Calculations on AgCrSnO4 [Imma, no. 74] with PBE+U yield a volume per atom of 13 Å³ per atom.